We ran r2SCAN+rVV10 on ordered MoSSe₀.₅Te₀.₅ (C2/m, No. 12) and found that its formation energy is -0.78 eV/atom. When Y₅Zn (P4/mmm, No. 123) is calculated with WC (remark: doubtful: it includes the strain energy of another functional's geometry), the formation energy is -0.09 eV/atom. When Ba₂CuGa₃Ge₄ (P4̄m2, No. 115) is calculated with optB86b-vdW (remark: doubtful: it includes the strain energy of another functional's geometry), the formation energy is -0.42 eV/atom. When ordered TiPtS₃Te₀.₅Se₀.₅ (P1, No. 1) is calculated with HSE06+D3(BJ) (remark: doubtful: it includes the strain energy of another functional's geometry), the formation energy is -0.93 eV/atom. We ran DFT (r2SCAN) on Fe5PtPd4 (P4/mmm) and found that its formation energy is -0.17 eV/atom. When Sr₄Pd₈BiSb₃ (Fmm2, No. 42) is calculated with PET-OMat-S (machine-learned potential), the formation energy is -0.71 eV/atom. When molybdenum triselenide (Cmcm, No. 63) is calculated with MACE-MPA-0 (machine-learned potential) (remark: doubtful: it includes the strain energy of another functional's geometry), the formation energy is 0.00 eV/atom. We ran TM on ordered CuSn₀.₅Ge₀.₅O₃ (Pmm2, No. 25) (remark: doubtful: it includes the strain energy of another functional's geometry) and found that its formation energy is -1.12 eV/atom. When NbMo₃W₂CN₅ (Pm, No. 6) is calculated with DFT (PBEsol), the formation energy is -0.57 eV/atom. When MnAu₈Cu₂ (C2/m, No. 12) is calculated with hybrid DFT (HSE06) (remark: doubtful: it includes the strain energy of another functional's geometry), the formation energy is -0.12 eV/atom. When Hf₂AlC MAX phase (P6₃/mmc, No. 194) is calculated with MACE-MPA-0 (machine-learned potential), the formation energy is -0.74 eV/atom. When K4Ba4Hg4BiSb3 (P-43m) is calculated with SevenNet-l3i5 (machine-learned potential), the formation energy is -0.63 eV/atom. When ZrSnS4 (Imma) is calculated with DFT (r2SCAN), the formation energy is -1.09 eV/atom. We ran PET-OMAD-S (machine-learned potential) on K₄Zn₂PbSn (Amm2, No. 38) and found that its formation energy is -0.14 eV/atom. When a sheet of In₂SiS₂Se (P1̄, No. 2) (number of layers: 1) is calculated with r2SCAN+rVV10, the formation energy is -0.47 eV/atom. When BaScSi (P4/nmm, No. 129) is calculated with TM (remark: doubtful: it includes the strain energy of another functional's geometry), the formation energy is -0.53 eV/atom.